First-principles data

Sb2Se3 [Pnma], ultrathin sheet, 2 layers by DFT (LDA) => CBM depth below vacuum 4.55 eV; vs experiment: Sb2Se3 (Pnma): electron affinity = 4.15 eV
TiAg [P4/nmm], neutral C interstitial, 32-atom cell by DFT-PBE => electronic DOS in a window of about ±0.4 eV centered on the Fermi energy 0.574 states/eV per atom
TaS2, ultrathin sheet by PW91 => electronic DOS in a window of about ±0.4 eV centered on the Fermi energy 0.426 states/eV per atom
PtNi2Cu2Al5 [P3m1], neutral native nickel interstitial, 30-atom cell by DFT (LDA) => electronic DOS in a window of about ±0.4 eV centered on the Fermi energy 0.328 states/eV per atom
CsRb3H4 [Pm-3m] by DFT-PBEsol => length of lattice vector a 6.030 Å
WTiO4 [Imm2] by DFT-PBE => length of lattice vector a 3.988 Å, length of lattice vector b 6.227 Å, cell length c 8.848 Å, calculated density 4.469 g/cc, mean nearest-neighbor separation 1.896 Å, closest atom–atom distance 1.855 Å
BP, slab cut parallel to the (110) plane, about 11 Å thick by DFT (LDA) => valence band maximum below the vacuum level 5.74 eV
SrCu4As2 [R-3m], neutral strontium vacancy defect, 28-atom cell, from the pure elements by r2SCAN+rVV10 => formation enthalpy 3.18 eV
AuBeSb [Cmc21] by DFT-PBEsol => length of lattice vector a 4.342 Å, length of lattice vector b 7.521 Å, cell length c 7.202 Å
ordered AlSe0.5S0.5 [P3m1], ultrathin sheet, 2 layers by DFT (LDA) => valence band maximum below the vacuum level 5.97 eV
YNbMo4 [F-43m], neutral molybdenum vacancy defect, 24-atom cell, from the pure elements by PET-OMat-S (machine-learned potential) => formation enthalpy 2.56 eV
AuBi2, slab cut parallel to the (111) plane, about 8 Å thick, with Sb for the outermost Bi by DFT-PBEsol => electronic DOS in a window of about ±0.2 eV centered on the Fermi energy 0.582 states/eV per atom
CaSrO4 [I422], (100) surface, 9.7 Å film by DFT-PBE => valence band maximum below the vacuum level 3.75 eV
kotulskite (PdTe), neutral native palladium interstitial, 32-atom cell, Pd-rich by DFT-PBEsol => formation enthalpy 0.69 eV
KBiF6 [P4_2/mcm], antimony on the bismuth site, 1 in 4 by DFT (LDA) (remark: doubtful: it relaxed to a cell whose proportions differ from the given one's by over 8%) => computed max. energy gap near E_F 3.375 eV, computed electronic gap between occupied and empty levels 2.394 eV
ordered GaP0.6As0.4 [Cm], neutral gallium vacancy defect (site 1 of 5), 30-atom cell by rSCAN (remark: doubtful: the moment doesn't fit the electron count, so bands are partly filled on this k-mesh) => net μ_spin per cell 0.556 μ_B, largest on-site spin moment 0.072 μ_B